DFT results

In4HfSn2O12 [P1] by HSE06 hybrid DFT (remark: doubtful: it includes the strain energy of another functional's geometry) → ΔH_mix relative to In4Sn3O12 (P1) and In4Hf3O12 (P1) -7.278 meV atom⁻¹